DFT results

Compound	Symmetry	System	Method	Remark	Formation energy [eV]
Rh2CoAl3	P4/mmm, #123	neutral V(Al) center (14-fold site), 24-atom cell, from the pure elements	OFR2	doubtful: it includes the strain energy of another functional's geometry	3.10
Mg3Ir2PtIn3	P-62m, #189	neutral Pt(Ir) center, 27-atom cell, from the pure elements	r2SCAN+SOC	doubtful: it includes the strain energy of another functional's geometry	-0.83
InGa2AlSb4	P-4m2, #115	neutral In(Al) center, 32-atom cell, from the pure elements	MACE-MPA-0+D3(BJ) (machine-learned potential)	-	0.14
MgY3Sc3Se8	R-3m, #166	neutral C(i) center, 30-atom cell, from the pure elements	DFT (PBEsol)	-	2.78
Ga2SbBi	P-4m2, #115	neutral V(Bi) center, 32-atom cell, from the pure elements	DFT (PBEsol)	doubtful	1.98
CsRbPdSe2	Imm2, #44	neutral V(Rb) center, 35-atom cell, from the pure elements	AM05	doubtful: it includes the strain energy of another functional's geometry	2.22
La2Zn5Al3	P-4m2, #115	neutral He(i) center, 30-atom cell, from the pure elements	r2SCAN+SOC	doubtful: it includes the strain energy of another functional's geometry	1.85
LaYTiO5	P1, #1	neutral Ti(La) center, 32-atom cell, from the pure elements	r2SCAN+rVV10	-	1.53
Ta5Nb3C4	Cm, #8	neutral V(C) center (next to 3 Nb and 3 Ta), 36-atom cell, from the pure elements	r2SCAN+D3(BJ)-ATM	-	3.32
Sc3Cu6Ga5	C2/m, #12	neutral Sc(i) center, 28-atom cell, from the pure elements	r2SCAN meta-GGA	-	1.02
Ba2AuSb	P4/mmm	neutral Sb interstitial, 32-atom cell, from the pure elements	optB88-vdW	doubtful: it includes the strain energy of another functional's geometry	1.58
PdNF	P-1, #2	neutral V(Pd) center, 36-atom cell, from the pure elements	WC	doubtful: it includes the strain energy of another functional's geometry	0.74
LaAu10Ag2	P-1, #2	neutral H(i) center, 26-atom cell, from the pure elements	PET-MAD-S 1.6 (machine-learned potential)	-	0.63
AuAg4In7	Amm2, #38	neutral V(Ag) center, 24-atom cell, from the pure elements	r2SCAN+rVV10	doubtful: it includes the strain energy of another functional's geometry	0.50
Pb8S4Se3Te	P-1, #2	neutral V(Pb) center (site 2 of 4), 32-atom cell, from the pure elements	optB86b-vdW	doubtful: it includes the strain energy of another functional's geometry	2.44
In2GeSTe2	P3m1	neutral In vacancy (next to 3 S and 3 Te), 24-atom cell, from the pure elements	DFT (PBEsol)	-	0.20
Ti2Ta2Co	I4/mmm, #139	neutral Co(Ta) center, 25-atom cell, from the pure elements	optB86b-vdW	doubtful: it includes the strain energy of another functional's geometry	-0.80
Cd4Zn2S5Te	Cm, #8	neutral V(Cd) center (site 2 of 4), 24-atom cell, from the pure elements	r2SCAN meta-GGA	-	3.91
AuBi2Sb	R-3m, #166	neutral V(Sb) center, 28-atom cell, from the pure elements	N12	doubtful: it includes the strain energy of another functional's geometry	0.40
RuPt2CuAl2	P-4m2, #115	neutral Cu(i) center, 24-atom cell, from the pure elements	PET-MAD-S 1.6 (machine-learned potential)	doubtful: the cells may differ in a second way, such as a distortion that only some of them made, so their differences needn't come from the stated change	-1.16
Hf2Ga2Al	P4/mbm, #127	neutral V(Al) center, 40-atom cell, from the pure elements	HSE06 hybrid DFT	doubtful: it includes the strain energy of another functional's geometry	1.99
Zn6SSe5	Pmm2	neutral Se vacancy (site 1 of 3), 24-atom cell, from the pure elements	HSE06 hybrid DFT	-	3.92
LaRu2In2B	P4/mmm, #123	neutral V(La) center, 24-atom cell, from the pure elements	MACE-MPA-0 (machine-learned potential)	-	2.43
RbCuC2	P4_2/mmc, #131	neutral V(C) center, 32-atom cell, from the pure elements	DFT (PBEsol)	-	3.83
PdSnS	Pca2_1, #29	neutral S(Pd) center, 24-atom cell, from the pure elements	PET-OMat-S (machine-learned potential)	-	1.23
ZrRu2Sn	P4/mmm, #123	neutral V(Sn) center, 32-atom cell, from the pure elements	r2SCAN meta-GGA	doubtful	3.87
Ga2PSb	P1	neutral Ga vacancy (site 3 of 4), 32-atom cell, from the pure elements	r2SCAN+SOC	doubtful: it includes the strain energy of another functional's geometry	2.49
RuCu2O5	C2/m, #12	neutral Ru(Cu) center (4-fold site), 32-atom cell, from the pure elements	r2SCAN meta-GGA	-	-0.59
La2Pt3PdSn2	P3m1, #156	neutral V(La) center (8-fold site), 32-atom cell, from the pure elements	DFT (PBEsol)	doubtful	4.14
IrPt2Zn	Cmmm	neutral Zn-on-Pt antisite, 32-atom cell, from the pure elements	OFR2	doubtful: it includes the strain energy of another functional's geometry	0.04
ZrTaC2	R-3m, #166	neutral B(i) center, 32-atom cell, from the pure elements	PET-OMAD-S (machine-learned potential)	-	2.59
TiNbMoAl5	P4/mmm, #123	neutral V(Al) center (next to 6 Al, 2 Mo, 2 Nb and 2 Ti), 32-atom cell, from the pure elements	DFT-LDA	doubtful: it includes the strain energy of another functional's geometry	2.19